Computed values

At the RPBE level, a Ga DB backed by three N atoms near the GaN(0001)/HfO2 interface (0.7 Å into the GaN from interface 1, the Ga face, (0001), of GaN against HfO2, total charge 0, reaction: Ga-H + H2O → Ga-OH + H2) (remark: one path at one site in one model; not checked against measurements) shows an E_rel of the initial state (ref. charge-neutral passivated site alone and free H2O) of 0.71 eV, an energy of the activated complex (ref. charge-neutral passivated site alone and free H2O) of 1.84 eV and an E_FS relative to isolated neutral passivated site + H2O(g) of 0.74 eV.
At the r2SCAN+rVV10 level, Ge DB with Ge_2O backbonding near the Al2O3/Ge(001) interface (0.3 Å into the Ge from interface 2, the lower (001) face of Ge against Al2O3, total charge 0, reaction: Ge-H + H2O → Ge-OH + H2) (remark: one path at one site in one model; not checked against measurements) shows an E_rel of the initial state (ref. charge-neutral passivated site alone and free H2O) of -0.05 eV, an energy of the activated complex (ref. charge-neutral passivated site alone and free H2O) of 1.62 eV and an E_FS relative to isolated neutral passivated site + H2O(g) of 0.89 eV.
According to RPBE, a Si dangling bond back-bonded to three O atoms near the Si(001)/SiO2 interface, model 3 (3.6 Å into the amorphous SiO2 from interface 2, total charge 0, reaction: Si-H + H2O → Si-OH + H2) (remark: one path at one site in one model; not checked against measurements) has an E_rel of the initial state (ref. charge-neutral passivated site alone and free H2O) of 0.26 eV, an energy of the activated complex (ref. charge-neutral passivated site alone and free H2O) of 1.68 eV and an E_FS relative to isolated neutral passivated site + H2O(g) of -0.40 eV.